{"compound": "Sc2Mg2Te5", "space_group": "#194", "method": "DFT (r2SCAN)", "shear modulus G [GPa]": 16, "Young's modulus [GPa]": 40}
{"compound": "ZnPdNb6", "space_group": "#200", "method": "r2SCAN+rVV10", "shear modulus G [GPa]": 74, "Young's modulus [GPa]": 195}
{"compound": "V2FeN3", "space_group": "#187", "method": "DFT (r2SCAN)", "shear modulus G [GPa]": 202, "Young's modulus [GPa]": 485}
{"compound": "ZnCu4Ni", "space_group": "#51", "method": "DFT (r2SCAN)", "shear modulus G [GPa]": 62, "Young's modulus [GPa]": 166}
{"compound": "ZnMg2", "space_group": "#140", "method": "DFT (r2SCAN)", "shear modulus G [GPa]": 15, "Young's modulus [GPa]": 42}
{"compound": "Al2Nb3Sc2Si2", "space_group": "#62", "method": "DFT (r2SCAN)", "shear modulus G [GPa]": 78, "Young's modulus [GPa]": 196}
{"compound": "SbP8", "space_group": "P-1", "method": "r2SCAN+rVV10", "shear modulus G [GPa]": 20, "Young's modulus [GPa]": 50}
{"compound": "Al2SbAs", "space_group": "P-4m2", "method": "r2SCAN+rVV10", "shear modulus G [GPa]": 37, "Young's modulus [GPa]": 94}